DFT results

At the HISS+SOC level, monoclinic TiTaNb3C4 (space group Cm) (remark: doubtful: it includes the strain energy of another functional's geometry) shows an energy of mixing from TiNb4C4 and TiTa4C4 in the I4/m structure of -1.152 meV/atom.